Simulation summary

PBEsol gives Ge solute substituting for Nb at the edge dislocation with Burgers vector 1/2⟨111⟩ in cubic Nb (Im-3m) (Burgers vector 1/2⟨111⟩, line along ⟨112⟩, glide plane (110), one defect per 8.0 Å of line) a distance from Ge to its nearest atom (at the core) of 2.58 Å, a Löwdin charge of Ge (at the core) of -0.46 e, a distance of its best site from the core's centre of 0.8 Å and an excess Voronoi volume of its best site in the clean core of -3.1 %.

r2SCAN predicts that substitutional Ge on the As site at the B-core 30° Shockley partial in cubic As1 B1 (F-43m) (Burgers vector 1/6⟨112⟩, line along ⟨110⟩, glide plane (111), core structure: glide set, with its core atoms paired along the line, one defect per 13.5 Å of line) has a distance from Ge to its nearest atom (at the core, charge -1) of 2.04 Å, a Löwdin charge of Ge (at the core, charge -1) of 0.38 e, a distance of its best site from the core's centre (charge -1) of 3.1 Å and an excess Voronoi volume of its best site in the clean core (charge -1) of 7.3 %.